crystal  system  method  net spin on all the Ir atoms [electrons]  net spin on all the N atoms [electrons]  net spin on all the Si atoms [electrons]
β-silicon nitride  Ir_{i} defect, Q = +1, S = 1, ~S6  DD-PBE0 on HSE06 geometries  1.57  0.43  0.00